Simulation summary

layered hexagonal AlN (P63/mmc), (10-10) surface, 14.3 Å film by DFT (PBE) → surface energy 1.8 J/m2
L11 NiCu (R-3m), (11-20) surface, 4.9 Å film by DFT (PBE) (remark: doubtful: it includes the strain energy of another functional's geometry) → surface energy 2.0 J/m2
rhombohedral ZnSnCTe (11-20) surface (R3m, #160), film 7.6 angstroms in thickness by DFT (PBEsol) → electron affinity 4.4 eV
NaAgSc2Te4 (P4/mmm) by DFT (PBEsol) → volume 25 Å³/atom
rhombohedral CoNi (R-3m, #166), neutral Co vacancy (V_{Co}), Ni-rich case, periodic cell with 32 atoms by DFT (PBEsol) → defect formation energy 1.8 eV
InGa2P3 (Imm2), (010) surface, 5.9 Å film by WC → electron affinity 5.2 eV
SnGe5S3Se3, two-dimensional crystal by DFT (PBE) → energy of formation -0.3 eV/atom
Mg2Hf3O8 (P63mc) by HSEsol → calculated widest gap near the Fermi level 6.061 eV, calculated gap between filled and empty levels 6.061 eV